Compound; Symmetry; Case; Functional; Remark; Net magnetic moment [μB/atom]; expt.
FeNiP; P-62m; +1.8% shear strain between [11-20] and [0001]; r²SCAN; -; 0.7; -
Co3Fe3Si3Ta2Ti; Imm2; -; r²SCAN; -; 0.4; -
CuAl2-type FeGe2; -; -; LAK; -; 0.6; -
BaBi2Mn2; I4/mmm; -; PBEsol; -; 0.0; -
Au2CrInO4; C2/m; -; r²SCAN; not the ground state; 0.0; -
Ba2O6RuSr; R-3; -; PBEsol; not the ground state; 0.2; -
L12 MnPt3; Pm-3m; +2% biaxial strain in the (111) plane, other dimensions held; OFR2; -; 1.1; unstrained MnPt3 (Cu3Au type, Pm-3m): saturation moment per atom = 1.03 μB (77 K)
AgCu2GaO4; I-42m; -; PBEsol; -; 0.2; -
Cl2F2V; P2/c; at a pressure of 4.5 GPa; optPBE-vdW; -; 0.2; -
FeMgPt2; P4/mmm; -; PBEsol; -; 0.9; -
NiRe2O8; P-3m1; -; mBJ; -; 0.2; -
VPd2Al; Fm-3m; on the lattice of VNi2Al; r²SCAN+rVV10; -; 0.5; -
O5Pr2S2Sn2; I4/mmm; same cell size and shape as Pr2Ti2O5S2; HSE06; -; 0.4; -
SSe7V2W2; P3m1; -; LAK; -; 0.2; -
WV2S2Se4; Cm; on the lattice of WMo2S2Se4; r²SCAN; -; 0.2; -
B20 MnSi; -; -; r²SCAN; -; 1.0; "saturation moment per atom = 0.2 μB (B20, spontaneous moment per Mn; helimagnetic in zero field)"
AlCr3; Fm-3m; -; HSE06; doubtful; 0.7; -
CoLiNaO4Sn; P2/m; -; SOGGA; -; 0.4; -
EuGa3La2; P4/mmm; -; WC; -; 1.1; -
orthorhombic CuGeO3; -; -; rVV10; not the ground state; 0.2; -
VCrO2; R-3m; -; PBEsol+SOC; not the ground state; 0.8; -
CoRh7; Fm-3m; -; LDA+SOC; not the ground state; 0.3; -
Cu2MoBr6; R-3; +2.4% biaxial strain in the (0001) plane, other dimensions held; optB86b-vdW; -; 0.2; -
AlFeGaRh3; I4/mmm; -; PBEsol; -; 0.7; -
Ga2Mn4TaV; I4/mmm; -; PBEsol; doubtful; 0.5; -
AuCrS2; R-3m; -; r²SCAN; -; 0.0; -
Al3Fe4; I4/mmm; uniaxially strained by +3% along [001]; HSE06; -; 1.6; -
H6MnNa3; R-3; ε_biax = -3.6% in the (11-20) plane, all other strains zero; r²SCAN; -; 0.2; -
GdCuOSe; P4/nmm; +2.25% uniaxial strain along [100]; HSEsol; -; 1.8; -
MnGa2S4; I-4; -; HSE06; -; 0.7; -
Fe2O5Sr3; Immm; at a pressure of 6 GPa; HSE06; -; 0.8; -
WV2C3; Amm2; -; mBEEF; -; 0.2; -